Calculated properties

We ran HSE06 on an O vacancy holding two H in amorphous InGaZnO4 (mean over sites, Fermi level at the conduction band minimum, against ½O2 and ½H2) (remark: a learned potential made the glass; not checked against measurements) and found that its defect formation energy E^f[X^q] for q = +2 is 2.67 eV.
We ran rev-vdW-DF2 on the reaction Ni(tmeda)(CH3)Cl* → Ni(tmeda)Cl* + CH3* on Al/Ni-terminated NiAl(110) (tmeda: tetramethylethylenediamine) (remark: this method missed its lab check; a bond is so stretched that an adsorbate may be little more than its pieces; the saddle has no imaginary mode on a rigid slab) and found that its activation energy from the adsorbed reactant is 0.14 eV.
When a freestanding 6-cation-layer (-201) slab cleaved from bulk C2/m β-Ga2O3 (indexed on a 12.2 × 3.0 × 5.8 Å cell, 2×1 cell, with 1 × (O replaced by 2 F) on each face per 45 Å² cell) is calculated with one-shot HSE06 on r2SCAN+rVV10 orbitals and geometries (remark: this method missed its lab check; the k-mesh can miss a band edge), the IP (bulk VBM, average of both sides) is 10.41 eV.
When the gas-phase reaction Al(CH3CH(CH3)O)(CH3)2 + cyclo[CH2SiH2CH2SiH2] → Al(CH2SiH2CH2SiH2OCH(CH3)2)(CH3)2 (second reactant: a molecular model of a carbosilane ring of two Si; surface modeled: a low-k organosilicate) is calculated with r2SCAN-D4//ωB97X-D3(BJ) (remark: not checked against measurements; the new group bends back onto the metal, which a surface may not allow; the bond is only partly broken in the product), the enthalpy change from reactants to products at 298 K is -124.2 kJ mol⁻¹.
When interstitial H in Ir (Fm-3m) (most stable site, H next to 6 Ir, H taken from H2 gas) is calculated with r2SCAN, the heat of solution without zero-point correction is 1.06 eV and the ZPE-corrected solution energy is 1.01 eV.
We ran r2SCAN on a chromium substitutional on zirconium in baddeleyite (ZrO2) (charge-state-specific ground-state geometry) (remark: not checked against measurements) and found that its relaxation volume of the defect with charge -2, electron chemical potential at the VBM is 3.6 Å³ and its relaxation volume for q = -2, E_F at the CBM is 3.3 Å³.
When an O atom (bonded to H and C; donating an H bond to O) of gaseous acetylacetone (enol) (Hacac) (isolated, in vacuum) is calculated with r2SCAN ΔSCF on r2SCAN+rVV10 geometries, the oxygen 1s ionisation energy referred to the vacuum level and calibrated against one measured line is 538.69 eV, the O 1s binding energy shift relative to O bonded to 2 H in gas-phase H2O is -1.21 eV, the initial-state component of the O 1s binding energy shift with respect to O coordinated by 2 H atoms in gaseous H2O is 0.65 eV and the screening contribution to the O 1s binding energy shift with respect to O bound to 2 H atoms in gaseous H2O is -1.86 eV.
We ran HSE06 on r2SCAN+rVV10 geometries on gallium-doped wurtzite Al0.75Sc0.25N (8.33% of cation sites) (uniform switching path through layered-hexagonal, (0001) film, ε_biax = +2%, one quasirandom Al32Sc12Ga4N48 cell) and found that its theoretical bandgap energy (at the transition state) is 3.0 eV.
When the reaction O-H* + RuCpEt(CO)2 → O-RuEt(CO)2* + CpH (RuCpEt(CO)2 = dicarbonyl(cyclopentadienyl)(ethyl)ruthenium) on amorphous HfO2 film surface with an areal OH density of 6.7/nm² (cell footprint 1.19 nm²) is calculated with optB88-vdW//r2SCAN+rVV10 (remark: not checked against measurements; one patch of a glass that a learned potential made), the reaction energy to the adsorbed products, relative to the separated reactants is -0.48 eV, the reaction energy from the separated reactants to the separated products is 0.22 eV, the reaction energy from the separated reactants to the separated products, with the surface annealed is -0.03 eV and the product desorption energy is 0.69 eV.
When a Cl atom (bonded to Mo, and to 3 Co of the surface; one of 2 alike) of intact adsorbed MoCl5 on adsorbate-free Co (0001) facet (surface concentration Γ = 1.19 nm⁻²) is calculated with r2SCAN ΔSCF on r2SCAN+rVV10 geometries (remark: its lab check passed, but had no case like this; at best metastable, as a reacted form is lower), the BE(Cl 2p3/2) relative to the Fermi edge with single-line experimental calibration is 199.04 eV.
When CrB-type TaB (structure optimized with r2SCAN, axes chosen so that b > a > c) is calculated with HSE06 + Boltzmann transport with a constant mean free path (remark: the same calculation in r2SCAN missed its lab check), the weak-field ordinary Hall coefficient at 295 K with the magnetic field along the a axis is -5.92 ×10⁻¹⁰ m³/C, the ordinary low-field Hall coefficient R_H for B ∥ b at 295 K (negative for electrons) is -4.36 ×10⁻¹⁰ m³/C, the weak-field ordinary Hall constant at 295 K for a c-axis field (positive if hole-like) is -9.10 ×10⁻¹⁰ m³/C and the orientationally averaged weak-field ordinary Hall coefficient at 295 K is -6.46 ×10⁻¹⁰ m³/C.
We ran r2SCAN+rVV10 on the reaction SiH2Cl2(g) → SiHCl2* + H* (dissociative adsorption) at the two atoms of one dimer (bare Ge and bare Ge) on clean Si0.5Ge0.5(001)-(2×1) strained to Si (−2.0%) (cell cross-section 2.36 nm² parallel to the surface) (remark: one random arrangement of the alloy) and found that its ΔZPE‡ (transition state minus adsorbed state) is -0.05 eV, its zero-point vibrational energy (ZPVE) correction to the TS energy, relative to the separated reactants is -0.04 eV, its change in the pre-reaction adsorption energy on including ZPE is 0.01 eV and its zero-point correction to ΔE_rxn, from the separated reactants to the product is 0.00 eV.